Q: What does r²SCAN give for CsYZnO3 [Cmcm]?
A: The m_e* is 0.39 m₀.

Task: estimate the r²SCAN result for tetragonal Cu2La2O6Sr [I4/mmm, no. 139].
Answer: m_e* 1.30 m₀

Q: What does r²SCAN give for tetragonal zinc(II) selenide (ZnSe) [P42/mnm, no. 136]?
A: The m_e* is 0.15 m₀.
Experimentally, ZnSe (F-43m) has an electron mass of 0.14 m_e (298 K).

Task: estimate the r2SCAN+rVV10 result for triclinic C6H12CaN4O9S2 [P-1, no. 2].
Answer: m_e* 6.30 m₀

Q: What does r2SCAN+rVV10 give for trigonal Cl2Gd2Ge [P-3m1, no. 164]?
A: The m_e* is 0.38 m₀.

Task: estimate the r2SCAN+rVV10 result for RbSnCl2F [P21/m].
Answer: m_e* 0.69 m₀

Q: What does r²SCAN give for monoclinic AgAlO6Si2 [C2/c, no. 15]?
A: The m_e* is 0.62 m₀.

Task: estimate the r2SCAN+U result for rhombohedral C4Fe3O12Sr [R3, no. 146].
Answer: m_e* 8.80 m₀

Task: estimate the r2SCAN+rVV10 result for cubic NbS4Tl3 [I-43m, no. 217].
Answer: m_e* 1.70 m₀

Task: estimate the r²SCAN result for tetragonal AgGeInO4 [I-4, no. 82].
Answer: m_e* 0.31 m₀

Task: estimate the r²SCAN result for trigonal GaNpO6Y [P-31c, no. 163].
Answer: m_e* 13.00 m₀

Task: estimate the r2SCAN+rVV10 result for C30H24Mo4N6Ni2O14 [P-1].
Answer: m_e* 5.60 m₀

Q: What does r2SCAN+rVV10 give for rhombohedral Br8CdCs3Rb3 [R-3m, no. 166]?
A: The m_e* is 0.53 m₀.

Task: estimate the r²SCAN result for monoclinic Li3S6SmTb2 [C2/m, no. 12].
Answer: m_e* 0.47 m₀

Q: What does r²SCAN give for orthorhombic ordered Ba0.8Ca0.2ZrO3 [Cmmm, no. 65]?
A: The m_e* is 0.58 m₀.

Q: What does r²SCAN give for monoclinic NbO4Rh [C2/m, no. 12]?
A: The m_e* is 0.68 m₀.

Q: What does r2SCAN+U+rVV10 give for tetragonal Cl5K2OW [I4mm, no. 107]?
A: The m_e* is 3.30 m₀.

Q: What does r2SCAN+rVV10 give for monoclinic I2PuS2 [C2/m, no. 12]?
A: The m_e* is 41.00 m₀.

Q: What does r2SCAN+rVV10 give for NaAgReCl6 [P-31c]?
A: The m_e* is 7.10 m₀.

Task: estimate the r2SCAN+rVV10 result for tetragonal FrK2Po4Ta [I-42m, no. 121].
Answer: m_e* 0.85 m₀

Task: estimate the r2SCAN+U result for MnIn2F8 [C2/m].
Answer: m_e* 0.51 m₀

Q: What does r2SCAN+rVV10 give for RaGdAgS3 [C2/m]?
A: The m_e* is 0.50 m₀.

Q: What does r²SCAN give for tetragonal BrCuLaNb2O7 [P4/mmm, no. 123]?
A: The m_e* is 1.60 m₀.

Q: What does r²SCAN give for trigonal O6PbTiW [P-31c, no. 163]?
A: The m_e* is 1.50 m₀.

Q: What does r2SCAN+rVV10 give for PdIBr [P21/c]?
A: The m_e* is 0.75 m₀.

Q: What does r2SCAN+rVV10 give for orthorhombic iodic acid (HIO3) [P212121, no. 19]?
A: The m_e* is 1.60 m₀.

Q: What does r²SCAN give for trigonal CdCuF6Li [P-31c, no. 163]?
A: The m_e* is 36.00 m₀.

Task: estimate the r2SCAN+U result for cubic Ba2CrNbO6 [Fm-3m, no. 225].
Answer: m_e* 0.73 m₀

Task: estimate the r²SCAN result for orthorhombic Na3O2Tl [Pnma, no. 62].
Answer: m_e* 0.74 m₀

Q: What does r2SCAN+rVV10 give for orthorhombic ordered Cs0.5K0.5AuSe [Amm2, no. 38]?
A: The m_e* is 0.45 m₀.

Q: What does r²SCAN give for T′-Sm2CuO4 [I4/mmm]?
A: The m_e* is 0.83 m₀.

Task: estimate the r2SCAN+rVV10 result for tetragonal AgIn5S4Se4 [P-42m, no. 111].
Answer: m_e* 0.17 m₀